DFT results

Crystal, Space group, System, measured, Method, Remark, Result
(101̄0) wurtzite magnesia surface, -, 14.3 Å thick film, "MgO (Fm-3m): surface energy = 1.2 J/m² (single crystal, solid-vapour)", DFT-PBEsol, -, surface energy 1.41 J/m2
1T-HfS2, P-3m1, "sheet, 2 layers", -, vdW-DF2, -, ionization energy 6.78 eV
Ga2TeSe, P3m1, "sheet, 1 layer", -, r2SCAN+D3(BJ), doubtful, ionization energy 5.72 eV
MoS2, -, sheet, -, optB86b-vdW, -, electron affinity 4.43 eV
MoSi2-type Hf2Cu, I4/mmm, "(001) surface, 22.0 Å film", -, DFT-PBEsol, -, mean distance to the nearest neighbour 2.787 Å; distance between the film's outermost nuclei 19.75 Å; shortest distance between two atoms 2.750 Å
ordered Ge₀.₉Si₀.₁, I4̄m2, "P substitutional on Ge (PGe) (site 2 of 5), site fraction 1/27", -, DFT (LDA), -, calculated gap between filled and empty levels 0.000 eV
Pd8Sn3PbGe4, Cm, -, -, PET-OMAD-S (machine-learned potential), -, bulk modulus 121 GPa
indium gallium aluminum nitride (InGaAl₄N₆), Cm, "neutral H interstitial defect (Hᵢ), simulation box of 36 atoms", -, DFT-PBEsol, -, largest shift of a host atom 0.396 Å
InAl₃PAs₃, Pmm2, -, -, PET-OMAD-S (machine-learned potential), -, bulk modulus 67 GPa
(010) monoclinic sodium hydroxide surface, -, 8.4 Å thick film, -, HSE06@PBE, -, electron affinity 1.38 eV
ordered W₀.₇₅Mo₀.₂₅B₂, P3m1, "neutral N interstitial defect (Nᵢ), 48 atoms per supercell, pure elements as reference", -, MACE-MPA-0 (machine-learned potential), -, defect formation energy 2.10 eV
Bi₂Sb₂SeSTe₄, Cm, "two-dimensional (2D) nanosheet, 3L", -, PBE0@PBE, doubtful, ionization energy 5.95 eV